Computed values

clean Si(111)-2×2 with adatoms, band of the antisymmetric Si-H stretch of SiH3 bonded to Si (one mode per cell) at the reacting site after the step Si2H6(g) → Si2H5* + H* (at an adatom and the nearest rest atom (bare Si and bare Si)), 1.5 nm² cell
functional: GGA-PBEsol
remark: not checked against measurements; the product may have lower forms; rough, from few k-points
integrated IR absorption intensity per cell, summed over both in-plane polarisations: 27 km/mol

Rh5B4 (rhodium boride) [P6_3/mmc], r2SCAN-relaxed structure
functional: GGA-PBEsol
ρλ along the a axis at constant λ: 16.3 ×10⁻¹⁶ Ω m²
ρ₀λ product along c (constant mean free path approximation): 14.4 ×10⁻¹⁶ Ω m²
product of bulk resistivity and electron mean free path ρ_0λ (constant λ, conductivity averaged over directions): 15.6 ×10⁻¹⁶ Ω m²

gas-phase reaction CH2CHCHCHCCH → CHCCHCHCCH + H2
functional: r2SCAN+rVV10//PBE0-D3(BJ)
remark: not checked against measurements
enthalpy change for the reaction at 298 K: 193.3 kJ/mol

CH3 on the Si-terminated IrSi(011) surface (axes b < a < c)
functional: detailed balance with unit sticking on optB88-vdW//rev-vdW-DF2
remark: the same calculation in rev-vdW-DF2 missed its lab check on binding energies
log10 of the desorption rate constant in s⁻¹ at 200 °C: -10.8
log10 of the desorption rate constant in s⁻¹ at 300 °C: -6.2
log10 of the desorption rate constant in s⁻¹ at 400 °C: -2.9

Cp adlayer on silicon-terminated NbSi2(10-12), supercell area of 2.05 nm²
functional: r2SCAN+rVV10//rev-vdW-DF2
remark: not checked against measurements; lies above a mixture of thinner and denser layers in rev-vdW-DF2
average formation energy per adsorbate with respect to CH4 and H2 gases, 4.9 adsorbates/nm²: 6.63 eV

zinc-blende GaAs [F-43m], H on As's site, charge -2, H relaxed off the site, like an interstitial beside a vacancy, no free-carrier scattering
functional: r2SCAN + T-matrix and Boltzmann transport
remark: this method missed its lab check on dopants that give free carriers; the defect's scattering is probably a little low; may not be converged in the phonon mesh; rough, as it's largely extrapolated to long waves; rough, as an atom is too loosely held to be harmonic
κ_lat(300 K) at a defect concentration of 1×10²¹ cm⁻³: 2.57 W/(m·K)

N_O defect in a-In-Ga-Zn-O with a cation ratio of In:Ga:Zn = 5:1:3, charge -1, as a nitride ion, with N bonded to Ga at 1.89 Å, Zn at 1.97 Å, Zn at 1.99 Å, In at 2.19 Å
functional: r²SCAN
remark: a learned potential made the glass
highest defect-mode frequency in the harmonic, fixed-host approximation: 653 cm-1
QTAIM charge of that N atom: -1.53 e

dissociation of adsorbed SiF2CH3 into SiFCH3* and F* on Si-terminated Mo3Si(110)
functional: harmonic transition-state theory on optB88-vdW//rev-vdW-DF2
remark: the same calculation in rev-vdW-DF2 missed its lab check on barriers
log10 k_fwd (s⁻¹) at 200 °C: 9.1
log10 k_fwd (s⁻¹) at 300 °C: 9.8
log10 k_fwd (s⁻¹) at 400 °C: 10.2
log10 of the reverse rate coefficient in s⁻¹ per surface site at 300 °C, for unit coverages of the reacting species: 11.4

amorphous In2O3, O atom (bonded to 3 In; 3.03 Å from the defect) (the higher in shift of 2 such) at an O vacancy (charge 0; the missing O was bonded to 4 In; nearest metals In at 1.6 Å, In at 1.8 Å, In at 2.2 Å, In at 2.5 Å and In at 3.6 Å)
functional: r²SCAN
remark: not checked against measurements; a learned potential made the glass; with the core hole its sign may differ
initial-state O 1s binding energy relative to the average for oxygen in the defect-free film: 0.01 eV
change in the atom's initial-state O 1s binding energy on introducing the defect: 0.04 eV

the reaction TaI5(g) + 2 SiCl4(g) + 13/2 H2(g) → TaSi2(s) + 8 HCl(g) + 5 HI(g)
functional: ωB97M-V with measured sublimation enthalpies and rev-vdW-DF2's formation energy of the solid
remark: this method missed its lab check
298 K reaction enthalpy: 6.99 eV

Ni2LaB2C [I4/mmm], r2SCAN-relaxed structure
functional: r²SCAN
ρλ along the a axis at constant λ: 10.4 ×10⁻¹⁶ Ω m²
ρ₀λ product along c (constant mean free path approximation): 19.9 ×10⁻¹⁶ Ω m²
product of bulk resistivity and electron mean free path ρ_0λ (constant λ, conductivity averaged over directions): 12.4 ×10⁻¹⁶ Ω m²

quartz (SiO2) [P3_221], Si-site P paired with a Si-site vacancy (P_Si–V_Si), charge -3, atom: O with 1 P at 1.46 Å, 1.5 Å from the defect
functional: r2SCAN ΔSCF
remark: such values missed their lab check
ΔE_B(O 1s) due to final-state effects (vs. the pristine host): -0.25 eV